Formula; Space group; Method; Result
Sn2BiSbSe2S3; Cm; r2SCAN; "mass per unit volume 5.451 g/cc; avg. NN distance rNN 2.643 angstrom; lattice constant a 13.11 angstrom; unit-cell edge length b 5.810 angstrom; length of lattice vector c 9.244 angstrom; ∠(a, c) of the conventional cell 134.6 °"
WIrRhAl; I4/mmm; r2SCAN; "mass per unit volume 14.98 g/cc; avg. NN distance rNN 2.610 angstrom; lattice constant a 4.002 angstrom; length of lattice vector c 14.00 angstrom; mean separation ⟨d⟩ between rhodium and its 12 closest neighbors 2.717 angstrom; mean separation ⟨d⟩ between iridium and its 12 closest neighbors 2.717 angstrom"